Computed values

Ni1 Pt2 Sn3 Y3 (P-62m, no. 189) was studied in DFT (r2SCAN), where its field gradient Vzz (Pt) equals 28.7 ×10²¹ V/m² and its field gradient's asymmetry (Pt) equals 0.00.
Within DFT (r2SCAN), Cu1 Pd2 Pt2 (Immm, no. 71) is found to have a field gradient Vzz (Pt) of -2.90 ×10²¹ V/m² and a field gradient's asymmetry (Pt) of 0.04.
Au1 La1 Mg1 Pt1 (R3m, no. 160) was studied in DFT (r2SCAN), where its field gradient Vzz (Pt) equals 14.7 ×10²¹ V/m², its field gradient's asymmetry (Pt) equals 0.00, its field gradient Vzz (Au) equals 18.3 ×10²¹ V/m² and its field gradient's asymmetry (Au) equals 0.00.
Within DFT (r2SCAN), Ag2 F8 Ir1 K1 (P2/m, no. 10) is found to have a field gradient Vzz (Ir) of -32.0 ×10²¹ V/m², a field gradient's asymmetry (Ir) of 0.11, a quadrupole coupling size (Ir) of 632 MHz and a highest NQR line (Ir) of 317 MHz.
Ba1 Hg1 O6 Se2 (R-3, no. 148) was studied in DFT (r2SCAN), where its field gradient Vzz (Hg) equals -4.35 ×10²¹ V/m² and its field gradient's asymmetry (Hg) equals 0.00.
Ba3AuGa (C2/m) was studied in DFT (r2SCAN), where its field gradient Vzz (Au) equals -12.6 ×10²¹ V/m², its field gradient's asymmetry (Au) equals 0.88, its quadrupole coupling size (Au) equals 167 MHz, its highest NQR line (Au) equals 93.6 MHz, its field gradient Vzz (Ga) equals -4.60 ×10²¹ V/m² and its field gradient's asymmetry (Ga) equals 0.22.
Fe1 Hf1 Ir4 Zn2 (P4/mmm, no. 123) was studied in DFT (r2SCAN), where its field gradient Vzz (Ir) equals -2.92 ×10²¹ V/m², its field gradient's asymmetry (Ir) equals 0.74, its quadrupole coupling size (Ir) equals 57.7 MHz and its highest NQR line (Ir) equals 31.4 MHz.
Within DFT (r2SCAN), Au1 Mg5 (Cmmm, no. 65) is found to have a field gradient Vzz (Au) of 6.03 ×10²¹ V/m², a field gradient's asymmetry (Au) of 0.18, a quadrupole coupling size (Au) of 79.7 MHz and a highest NQR line (Au) of 40.1 MHz.
Within DFT (r2SCAN), La4ZnGe3 (Pmm2) is found to have a field gradient Vzz (Zn) of 4.26 ×10²¹ V/m², a field gradient's asymmetry (Zn) of 0.67, a quadrupole coupling size (Zn) of 12.6 MHz and a highest NQR line (Zn) of 3.51 MHz.
Hf1 Ir1 Ni1 Rh1 (Pmmm, no. 47) was studied in DFT (r2SCAN), where its field gradient Vzz (Hf) equals 5.92 ×10²¹ V/m², its field gradient's asymmetry (Hf) equals 0.54, its quadrupole coupling size (Hf) equals 482 MHz, its highest NQR line (Hf) equals 100 MHz and its field gradient's asymmetry (Ni) equals 0.60.
Au2 Y1 Zn9 (I4<sub>1</sub>/amd, no. 141) was studied in DFT (r2SCAN), where its field gradient Vzz (Au) equals 11.6 ×10²¹ V/m², its field gradient's asymmetry (Au) equals 0.45, its quadrupole coupling size (Au) equals 153 MHz and its highest NQR line (Au) equals 79.2 MHz.
Ir1 Pt2 Zn6 (C2/m, no. 12) was studied in DFT (r2SCAN), where its field gradient Vzz (Ir) equals 15.6 ×10²¹ V/m², its field gradient's asymmetry (Ir) equals 0.26, its quadrupole coupling size (Ir) equals 308 MHz, its highest NQR line (Ir) equals 156 MHz, its field gradient Vzz (Pt) equals 14.8 ×10²¹ V/m² and its field gradient's asymmetry (Pt) equals 0.26.
Within DFT (r2SCAN), Au1 La2 Mg4 Pt1 (Amm2, no. 38) is found to have a field gradient Vzz (Pt) of 33.5 ×10²¹ V/m², a field gradient's asymmetry (Pt) of 0.41, a field gradient Vzz (Au) of 29.7 ×10²¹ V/m², a field gradient's asymmetry (Au) of 0.39, a quadrupole coupling size (Au) of 393 MHz and a highest NQR line (Au) of 202 MHz.
Within DFT (r2SCAN), Au1 In1 La1 Zn2 (I-4m2, no. 119) is found to have a field gradient Vzz (Au) of -9.49 ×10²¹ V/m² and a field gradient's asymmetry (Au) of 0.00.
Within DFT (r2SCAN), C4 Ir1 Sc3 (Immm, no. 71) is found to have a field gradient Vzz (Ir) of 23.5 ×10²¹ V/m², a field gradient's asymmetry (Ir) of 0.20, a quadrupole coupling size (Ir) of 464 MHz and a highest NQR line (Ir) of 233 MHz.
Au1 Ba1 Ga1 (P-6m2, no. 187) was studied in DFT (r2SCAN), where its field gradient Vzz (Ba) equals -7.98 ×10²¹ V/m², its field gradient's asymmetry (Ba) equals 0.23, its quadrupole coupling size (Ba) equals 45.5 MHz, its highest NQR line (Ba) equals 23.0 MHz, its field gradient Vzz (Au) equals 38.8 ×10²¹ V/m² and its field gradient's asymmetry (Au) equals 0.04.
Ca4 Pd3 Pt1 (P4/mmm, no. 123) was studied in DFT (r2SCAN), where its field gradient Vzz (Pt) equals -0.10 ×10²¹ V/m² and its field gradient's asymmetry (Pt) equals 0.00.
Au1 Br2 Cl1 (P2<sub>1</sub>/c, no. 14) was studied in r2SCAN+rVV10, where its field gradient Vzz (Au) equals -6.64 ×10²¹ V/m², its field gradient's asymmetry (Au) equals 0.76, its quadrupole coupling size (Au) equals 87.8 MHz and its highest NQR line (Au) equals 47.9 MHz.
Within DFT (r2SCAN), Au2 Pd6 Ti1 (C2/m, no. 12) is found to have a field gradient Vzz (Au) of -10.2 ×10²¹ V/m² and a field gradient's asymmetry (Au) of 0.04.
Ba2IrAgN (P4/mmm) was studied in r2SCAN+rVV10, where its field gradient Vzz (Ir) equals -58.0 ×10²¹ V/m² and its field gradient's asymmetry (Ir) equals 0.00.
Au1 Cu1 Pd2 (P4/mmm, no. 123) was studied in DFT (r2SCAN), where its field gradient Vzz (Au) equals 0.40 ×10²¹ V/m², its field gradient's asymmetry (Au) equals 0.00, its quadrupole coupling size (Au) equals 5.34 MHz and its highest NQR line (Au) equals 2.67 MHz.
Mn1 Sc4 Zn1 (P-1, no. 2) was studied in DFT (r2SCAN), where its field gradient Vzz (Mn) equals -1.44 ×10²¹ V/m², its field gradient's asymmetry (Mn) equals 0.57, its quadrupole coupling size (Mn) equals 11.5 MHz, its highest NQR line (Mn) equals 3.26 MHz, its field gradient Vzz (Zn) equals -1.78 ×10²¹ V/m² and its field gradient's asymmetry (Zn) equals 0.55.
Within DFT (r2SCAN), Ga4 Pt1 Rh1 Y2 (Amm2, no. 38) is found to have a field gradient Vzz (Pt) of 15.2 ×10²¹ V/m² and a field gradient's asymmetry (Pt) of 0.31.
Ni5 Pt4 Ru1 (P4/mmm, no. 123) was studied in DFT (r2SCAN), where its field gradient Vzz (Ru) equals 0.39 ×10²¹ V/m², its quadrupole coupling size (Ru) equals 4.30 MHz and its highest NQR line (Ru) equals 1.29 MHz.
Within DFT (r2SCAN), YIrPO (P4/nmm) is found to have a field gradient Vzz (Ir) of 3.90 ×10²¹ V/m², a field gradient's asymmetry (Ir) of 0.00, a quadrupole coupling size (Ir) of 76.9 MHz and a highest NQR line (Ir) of 38.4 MHz.
Within r2SCAN+rVV10, Ag2 Cl6 Hg1 Rb2 (R-3m, no. 166) is found to have a field gradient Vzz (Hg) of -3.61 ×10²¹ V/m², a field gradient's asymmetry (Hg) of 0.00, a quadrupole coupling size (Hg) of 33.8 MHz and a highest NQR line (Hg) of 16.9 MHz.
Within DFT (r2SCAN), Ga2 In1 La5 (I4/mcm, no. 140) is found to have a field gradient Vzz (In) of 1.60 ×10²¹ V/m², a field gradient's asymmetry (In) of 0.00, a quadrupole coupling size (In) of 29.9 MHz, a highest NQR line (In) of 4.99 MHz, a field gradient Vzz (Ga) of 2.97 ×10²¹ V/m² and a field gradient's asymmetry (Ga) of 0.08.
Within DFT (r2SCAN), Co3 Fe2 Pt1 (P-1, no. 2) is found to have a field gradient Vzz (Pt) of 2.06 ×10²¹ V/m² and a field gradient's asymmetry (Pt) of 0.75.
Ca1 Pt4 Sr1 (F-43m, no. 216) was studied in DFT (r2SCAN), where its field gradient Vzz (Pt) equals -26.3 ×10²¹ V/m² and its field gradient's asymmetry (Pt) equals 0.00.
Cl6 Hg1 Ru1 Tl1 (C2, no. 5) was studied in r2SCAN+rVV10, where its field gradient Vzz (Hg) equals -11.0 ×10²¹ V/m², its field gradient's asymmetry (Hg) equals 0.92, its quadrupole coupling size (Hg) equals 103 MHz and its highest NQR line (Hg) equals 58.1 MHz.
Within r2SCAN+rVV10, Cl4 Cs1 Cu1 Hg1 (P2<sub>1</sub>/m, no. 11) is found to have a field gradient Vzz (Hg) of -33.6 ×10²¹ V/m², a field gradient's asymmetry (Hg) of 0.02, a quadrupole coupling size (Hg) of 314 MHz and a highest NQR line (Hg) of 157 MHz.
Ag1 Ca5 Pt2 (I4/mcm, no. 140) was studied in DFT (r2SCAN), where its field gradient Vzz (Pt) equals -16.7 ×10²¹ V/m² and its field gradient's asymmetry (Pt) equals 0.01.